Computed values

We ran r2SCAN on PdPtAuCu2 (Cm) (at 10 GPa) (remark: without LO-TO splitting) and found that its maximum zone-center phonon frequency (no LO-TO splitting) is 230 cm⁻¹.